Task: estimate the r²SCAN result for FeNiP4 (space group P2_1).
Answer: mass per unit volume 5.00 g/cm³ and E_coh per atom 4.22 eV/atom

Q: What does r²SCAN give for LaAsTe (space group Pnma)?
A: The mass per unit volume is 6.53 g/cm³ and the energy above the convex hull of competing phases is -47 meV atom⁻¹.

Task: estimate the r2SCAN+rVV10 result for HgAs2O6 (space group P-31m).
Answer: E_form -1.2 eV/atom

Task: estimate the r²SCAN result for Ni3In3Ga4 (space group Im-3m).
Answer: volume per atom 17 Å^3/atom

Task: estimate the r²SCAN result for TiTc2O6 (space group P2_1/c).
Answer: mass per unit volume 5.78 g/cm³, energy above the convex hull of competing phases 4 meV atom⁻¹ and E_coh per atom 6.02 eV/atom

Q: What does r2SCAN+U give for CdFeF5 (space group Immm)?
A: The magnetization M is 0.0 μB per atom.

Task: estimate the r²SCAN result for SmCd2Ga2 (space group Imma) (remark: 4f moments left out).
Answer: magnetization M 0.0 μB per atom

Q: What does GGA-PBE give for delafossite AgLuO2 (space group R-3m)?
A: The mass per unit volume is 8.14 g/cm³, the energy above the convex hull of competing phases is -8 meV atom⁻¹ and the E_coh per atom is 5.48 eV/atom.

Task: estimate the r2SCAN+rVV10 result for LiSrCl3 (space group P63/mmc).
Answer: E_form -2.5 eV/atom

Task: estimate the r2SCAN+rVV10 result for Sn2Mo3O8 (space group R3m).
Answer: mass per unit volume 5.66 g/cm³ and E_coh per atom 5.59 eV/atom

Q: What does r²SCAN give for ScNbTc4 (space group F-43m)?
A: The compression modulus is 233 GPa.

Q: What does GGA-PBE give for Li2NiMnO4 (space group P1)?
A: The volume per atom is 9 Å^3/atom.

Q: What does r²SCAN give for SrGa2P2 (space group P63/mmc)?
A: The E_form is -0.8 eV/atom.

Task: estimate the r²SCAN result for UMn2 (space group C2/m).
Answer: highest magnetic moment on any atom 3.84 Bohr magnetons, magnetization 0.00 T and spin polarization ratio at the Fermi energy (absolute value) 0.0 %

Q: What does r²SCAN give for MgZn2P2 (space group P6_3mc)?
A: The volume per atom is 19 Å^3/atom.

Task: estimate the GGA-PBE result for VReB2 (space group Amm2).
Answer: mass per unit volume 11.27 g/cm³, energy above the convex hull of competing phases 29 meV atom⁻¹, E_coh per atom 7.00 eV/atom and total DOS at the Fermi energy 0.53 per eV per atom